## W4STe7 (space group P3m1), As substituting for Te (site 1 of 7), 1 in 28
GGA-PBEsol results
remark: doubtful: it includes the strain energy of another functional's geometry
substitution energy: 0.5 eV

## InGa3PSb3 (space group P1, triclinic)
GGA-PBEsol results
density of states within about 0.4 eV of the Fermi level: 0.080 states/eV per atom

## RbC3O3 (space group C2/m, monoclinic)
LMBJ results
computed widest gap near the Fermi level: 3.160 eV
computed gap between filled and empty levels: 1.280 eV

## Ti2TaGe (space group P4/mmm), (110) surface, 4.7 Å film
HSE12+SOC results
work function: 4.6 eV